Computed values

- (110) SrCaMnO4 surface [I4mm, No. 107]: r2SCAN meta-GGA surface energy per unit area 1.11 J/m^2
- (31-1) barium thiocyanate surface [C2/c, No. 15]: r2SCAN meta-GGA surface energy per unit area 0.22 J/m^2
- (151) FePt5 surface [Cmmm, No. 65]: r2SCAN meta-GGA surface energy per unit area 2.03 J/m^2
- (110) selenium monoiodide surface [Aea2, No. 41]: r2SCAN+rVV10 surface energy per unit area 0.21 J/m^2
- (111) Y6Ga2N surface [Fm-3m, No. 225]: DFT (PBEsol) surface energy per unit area 1.14 J/m^2
- (10-1) RuGe2 surface [C2/m, No. 12]: r2SCAN meta-GGA surface energy per unit area 1.11 J/m^2
- LiCa3RuO6 [R-3c], (10-11) surface: r2SCAN meta-GGA (remark: may be polar) surface energy per unit area 1.32 J/m^2
- (01-15) CdAlSbTe surface [R3m, No. 160]: r2SCAN+rVV10 (remark: may be polar) surface energy per unit area 0.68 J/m^2
- (100) Li3PaS4 surface [P2/c, No. 13]: r2SCAN meta-GGA surface energy per unit area 0.41 J/m^2
- SrZnO2 [Pnma], (101) surface: r2SCAN meta-GGA surface energy per unit area 0.92 J/m^2
- (0001) TlCrS2 surface [R3m, No. 160]: r2SCAN meta-GGA (remark: may be polar) surface energy per unit area 0.62 J/m^2
- (10-1) LaTi6O12 surface [C2/m, No. 12]: r2SCAN meta-GGA surface energy per unit area 0.87 J/m^2
- GaGeTe [R-3m], (0001) surface: r2SCAN+rVV10 surface energy per unit area 0.13 J/m^2
- (100) MnGaSi surface [P4/nmm, No. 129]: r2SCAN meta-GGA surface energy per unit area 1.35 J/m^2
- (HI)(I2) [P-1, No. 2], (11-1) face: r2SCAN+rVV10 surface energy per unit area 0.15 J/m^2
- perovskite calcium ferrate(IV) [Pnma, No. 62], (010) face: r2SCAN meta-GGA surface energy per unit area 1.21 J/m^2
- (150) C49 titanium disilicide surface [Cmcm, No. 63]: r2SCAN meta-GGA surface energy per unit area 1.75 J/m^2
- (001) SrICl surface [Pnma, No. 62]: r2SCAN+rVV10 surface energy per unit area 0.15 J/m^2
- SrZnAsF [P4/nmm], (102) surface: r2SCAN meta-GGA surface energy per unit area 0.55 J/m^2
- (100) In7Te surface [Cmmm, No. 65]: r2SCAN+rVV10 surface energy per unit area 0.36 J/m^2
- Ti4Ni4Ge7 [I4/mmm], (110) surface, no spin: DFT (PBEsol) surface energy per unit area 1.68 J/m^2
- (0001) CrNb4S8 surface [P6_3/mmc, No. 194]: r2SCAN+rVV10 surface energy per unit area 0.85 J/m^2
- (111) Zr3Cu3C surface [Fd-3m, No. 227]: r2SCAN meta-GGA surface energy per unit area 1.85 J/m^2
- (110) ScNi4Au surface [F-43m, No. 216]: r2SCAN meta-GGA surface energy per unit area 2.05 J/m^2